Simulation summary

Calculations on tetragonal PbWS4 in I41/a, #88 with DFT (PBE) yield a calculated band-gap energy of 0.89 eV.

With rev-vdW-DF2, we obtain for orthorhombic SnGeSSe in Pmn21, #31 a length of lattice vector a of 3.943 Å, a lattice parameter b of 11.16 Å, a cell length c of 4.357 Å, a density ρ of 5.236 g/cm³ and a mean nearest-neighbour distance of 2.617 Å.

Calculations on Si7C3Ge4 in R3m (-3% biaxial strain in the (0001) plane) with PET-OMat-S (machine-learned potential) yield a volume per atom of 15.8 Å3/atom.

With PBE0@PBE, we obtain for orthorhombic GeSi3O8 in Pmmm, #47 (-1.5% strain along [001], no Poisson relaxation) a calculated direct band gap of 6.960 eV.